Computed values

Formula & Space group & Case & Functional & Change in total cell magnetization due to one vacancy [Bohr magnetons] \\
\hline
Bi1 Mg3 Sb1 & P3m1, no. 156 & neutral vacancy on the Mg sublattice & r2SCAN+rVV10 & 0.00 \\
Ga2 Mg3 S6 & R3, no. 146 & neutral vacancy on the Mg sublattice & r²SCAN & 0.00 \\